DFT results

* Au adatom on Ir(110): DFT-PBEsol nearest-neighbor Ir distance at the saddle point of the minimum-barrier hop 2.58 Å, vertical distance above the clean surface's outermost atom at the saddle of the minimum-barrier hop 1.74 Å, Bader charge at the transition state for the most favourable hop -0.12 e, unsigned Hirshfeld spin moment of the adatom in the transition state for the easiest hop 0.00 Bohr magnetons